Task: estimate the HSE06 hybrid DFT result for Co6Mn3CrNb2 (space group #12).
Answer: magnetic moment per atom 1.61 μ_B/atom

Task: estimate the DFT-LDA result for PNO2F6 (space group #12) (0.5 GPa).
Answer: theoretical E_g (direct) 3.436 eV

Task: estimate the DFT (PBEsol) result for Ni2Pt2Co3Mn (space group #115) (remark: without LO-TO splitting).
Answer: highest optical phonon frequency at Γ 251 cm^-1

Q: What does HSE06+D3 give for W2SSe2Te (space group #156) (biaxial ε_∥ = +0.8%, (0001) plane)?
A: The theoretical E_gap is 0.95 eV.